film of rhombohedral Ga₂O₃(011̄2) on GaF₃(011̄2) by r2SCAN+rVV10 => work of separation 1.50 J/m², shortest distance across 1.84 Å, interface dipole -3.02 eV
film of 6H SiC(0001)B on Ba₂CaWO₆(101) by r2SCAN+rVV10 => work of separation 3.00 J/m², shortest distance across 1.62 Å, interface dipole 4.22 eV
film of Ta(110) on monoclinic Al₂O₃(100) by r2SCAN+rVV10 (remark: this method failed a lab check: work of separation) => work of separation 1.41 J/m²
C2/m Ni3Sn4(001) on P-3m1 Ni2In3(0001) by r2SCAN+rVV10 => work of separation 1.79 J/m², shortest distance across 2.42 Å, contact potential 0.0652 eV
film of Li(111) on HoTe(100), lattice match 2 by r2SCAN+rVV10 => work of separation 0.902 J/m², shortest distance across 2.69 Å, contact potential -0.424 eV
Pt(111) on LiNbO₃(112̄0) by r2SCAN+rVV10 (remark: this method failed a lab check: a work of adhesion's change between two substrates) => work of separation 1.23 J/m², work of adhesion (at most twice the metal's surface energy) 1.23 J/m², contact angle 114 degrees
film of Pb(110) on Sb₂Se₃(100) by r2SCAN+rVV10 (remark: this method failed a lab check: work of separation) => work of separation 0.363 J/m²
film of Ti₃AlC₂(0001) on W₂C(010) by r2SCAN+rVV10 => work of separation 4.99 J/m², shortest distance across 2.15 Å, contact potential 0.0751 eV
film of Ge(111) on SrGa₂Te₄(010) by r2SCAN+rVV10 => work of separation 0.728 J/m², shortest distance across 2.78 Å
film of Li(100) on PrMg(100) by r2SCAN+rVV10 => work of separation 1.12 J/m², shortest distance across 2.69 Å, contact potential -0.457 eV
Ir(001) on CuAlO₂(011̄2) by r2SCAN+rVV10 (remark: this method failed a lab check: a work of adhesion's change between two substrates) => work of separation 1.77 J/m², work of adhesion (at most twice the metal's surface energy) 1.77 J/m², contact angle 120 degrees
P-6m2 NbN(10-10) on I-42d CdGeAs2(100) by r2SCAN+rVV10 (remark: this method failed a lab check: work of separation) => work of separation 0.849 J/m²
film of HoAs(100) on Pd(100) by r2SCAN+rVV10 => work of separation 2.82 J/m², shortest distance across 2.38 Å, contact potential -1.12 eV
P-4m2 CdZnTe2(112) [zincblende (110)] on R-3m KSmS2(10-14) by r2SCAN+rVV10 => work of separation 0.407 J/m², shortest distance across 2.60 Å, interface dipole 0.996 eV
film of SnO₂(100) on AlN(101̄0) by r2SCAN+rVV10 => work of separation 2.76 J/m², shortest distance across 1.82 Å, interface dipole 2.12 eV
film of CuTe(001) on Cu(100), lattice match 2 by r2SCAN+rVV10 => work of separation 1.15 J/m², shortest distance across 2.64 Å, contact potential 0.0147 eV